Calculated properties

Q: What does GGA-PBEsol give for orthorhombic ScMo2B4 [Immm, No. 71] (remark: without LO-TO splitting)?
A: The top optical phonon is 742 cm-1.

Q: What does sX-LDA give for tetragonal SrZn2As2 [I4/mmm, No. 139]?
A: The theoretical band gap is 0.5 eV.

Task: estimate the HSE06 result for orthorhombic CaIr2B2 [Fddd, No. 70].
Answer: theoretical band gap 0.0 eV

Task: estimate the HSE06 result for tetragonal Pt2RhAl [P4/mmm, No. 123].
Answer: lowest optical phonon at the zone centre (negative if imaginary) 96.97 cm⁻¹